Computed values

Within r2SCAN, TiV2Fe (space group Immm) is found to have a V/N of 13.0 Å³/atom.
Within r2SCAN, YIrCuSi2 (space group I-4m2) is found to have a 3p orbital population per Si atom (occupied states) of 3.0 and an occupied Si 3p band center relative to the Fermi level of -4.10 eV.